{"compound": "t-HfO2 (space group P42/nmc) co-doped with 6.25% Y and 6.25% Sc on cation sites plus 3.12% compensating V_O per O site", "system": "stress-free, one quasi-random Hf28Y2Sc2O62 cell", "method": "LDA", "remark": "the same calculation in r2SCAN+rVV10 missed its lab check; the tetragonal cell is distorted, and is tetragonal only on average", "energy relative to the polar orthorhombic Pca2_1 phase [meV per formula unit]": -17.0}